DFT results

r2SCAN-D4//ωB97X-D3(BJ) predicts that the gas-phase dissociative electron attachment e⁻ + n-C5H12 → CH3CHCH2CH2CH3 + H⁻ (parent molecule: pentane) (remark: not checked against measurements) has a 0 K thermochemical limit for the reaction of 3.24 eV.
scalar-relativistic ωB97M-V predicts that an isolated pair of neutral Be and N atoms (lowest electronic state found, relative to the separate atoms) (remark: not checked against measurements) has an interaction energy ΔE_int at 0.25 Å of 470.7 eV, an interaction energy ΔE_int at 0.3 Å of 312.1 eV, an interaction energy ΔE_int at 0.35 Å of 215.3 eV, an interaction energy ΔE_int at 0.4 Å of 154.1 eV, an interaction energy ΔE_int at 0.45 Å of 114.2 eV and an interaction energy ΔE_int at 0.5 Å of 87.25 eV.
HSE06 on r2SCAN geometries predicts that a Zn atom (bonded to 5 O; 3.73 Å from the defect) at interstitial H (charge -1; as H on metal; nearest metals Zn at 1.7 Å, Zn at 1.7 Å, Zn at 2.6 Å, Zn at 2.6 Å and Zn at 2.7 Å) in a-InZnO (In:Zn = 1:3) (remark: such values missed their lab check; a learned potential made the glass; usually not the lowest form at this charge) has a ⁶⁷Zn quadrupolar coupling constant C_Q of 9.1 MHz.
RPBE ΔSCF on r2SCAN+rVV10 geometries predicts that an I atom (bonded to Si, and to 2 Ru and Al of the surface; one of 2 alike) of intact adsorbed SiI4 on clean RuAl(110) surface (θ = 1.00 nm⁻²) (remark: its lab check passed, but had no case like this; at best metastable, as a reacted form is lower) has an I 3d5/2 binding energy (referenced to the Fermi level, calibrated to one measured line) of 619.90 eV.
transition-state theory on rev-vdW-DF2//r2SCAN+rVV10 gives H2 adsorbed on a full inhibitor layer of ethanol (bound by EtOH → C2H5O* + ½ H2; 5.9 per nm²) on clean Mo(110) (at a gas pressure of 10 Pa, in a 1.54 nm² simulation cell) (remark: r2SCAN+rVV10 missed its lab check on layers' densities and losses; the reference surface relaxed to a lower form) a common logarithm of the fraction of sites occupied by the intact molecule at equilibrium at 250 °C, disregarding reactions of -6.8.
PBEsol on r2SCAN+rVV10 geometries predicts that an isolated slab with 6 metal-atom layers built from bulk P21/c Hf0.5Zr0.5O2 in the (100) orientation (alternating Hf and Zr planes, 4 H2O adsorbed per 27 Å² cell on each surface) (remark: the same calculation in r2SCAN+rVV10 missed its lab check) has a surface energy γ (mean of both faces, relative to the crystal and free H2O at 0 K) of -1.00 J/m2 and an average adsorption energy E_ads per H2O molecule, referenced to the clean slab (negative if favourable) of -1.155 eV.
r2SCAN-D4//ωB97X-D3(BJ) predicts that the product complex of the gas-phase reaction Si(CH3)3(OCH3) + Si(OH)(NH2)3 → Si(CH3)3(OSi(NH2)3) + CH3OH (singlet; second reactant: a molecular model of a silanol on nitride; surface modeled: silicon nitride) (remark: not checked against measurements) has a H − H(separated reactants) at 298 K of -54.4 kJ/mol.
harmonic transition-state theory on r2SCAN+rVV10//rev-vdW-DF2 predicts that the reaction RuCp2* → Ru(cyclo[CCHCHCHCH])(Cp)* + H* on Ru(0001) (remark: the same calculation in rev-vdW-DF2 missed its lab check on barriers) has a log₁₀ of the forward rate constant kf (s⁻¹) at 200 °C of 10.9, a log₁₀ of the forward rate constant kf (s⁻¹) at 300 °C of 11.2, a log₁₀ of the forward rate constant kf (s⁻¹) at 400 °C of 11.4, a lg(k_rev/s⁻¹) at 300 °C, site-normalised, unit coverages of -11.7 and a log₁₀ of the surface reaction probability per collision from the gas phase at 300 °C of 0.0.
rev-vdW-DF2 predicts that the band of the antisymmetric deformation of CH3 bonded to Si (mixed with the antisymmetric deformation of CH3 bonded to Al and Si; 4 modes per cell) at the reacting site after the step SiMe3(NMe2) → SiMe3* + NMe2* on bare AlN(10-10) (computational cell 0.9 nm² in area) (remark: the product may have lower forms) has a mean harmonic wavenumber weighted by IR intensity of 1394 cm⁻¹.
LAK on r2SCAN+rVV10 geometries predicts that Cl-doped 2H-WS2 (P63/mmc, 6.25% of S sites substituted, 2.3×10²¹ cm⁻³) (non-SOC calculation, bulk layered phase, ordered array of charge-neutral dopants, undoped lattice constants from r2SCAN+rVV10) (remark: not checked against measurements; dopant states pin the Fermi level, so the carrier count is an estimate) has a M_tot per dopant of 0.50 μ_B, a spin magnetic moment at the Cl site of 0.03 μ_B and a magnetic moment on the neighbours of Cl of 0.48 μ_B.
PBEsol gives the band of the C-C stretch of CH bonded to two C and Hf (the higher in wavenumber of 2 such; 2 modes per cell) at the reacting site after the step O-Hf(C5H5)(NMe2)2* → O-HfH(C5H5)(NMe2)* + MeN=CH2 (earlier: HfCp(NMe2)3 binds at O-H and loses NMe2 as HNMe2) on α-cristobalite SiO2(101) surface with 4.9 single silanol groups per nm² (computational cell 1.6 nm² in area) (remark: such values missed their lab check in r2SCAN+rVV10; the product may have lower forms) a mean harmonic wavenumber weighted by IR intensity of 1377 cm⁻¹.
r2SCAN on r2SCAN+rVV10 geometries gives a C atom (in C2H3O2; bonded to 2 O and C) of reacted acetic acid (split into C2H3O2 (on Mg) and H (on O)) on clean MgO(100) surface (θ = 0.71 nm⁻²) (remark: other products may be lower; less sure, as electrons probably drifted into a level that the hole pulls down) an atoms-in-molecules (AIM) charge on C with the core vacancy present and its charge counted of 0.45 e and an extra electrons in the adsorbate's Bader volumes with the core hole relative to the ground state (overestimate of charge transfer) of 0.23.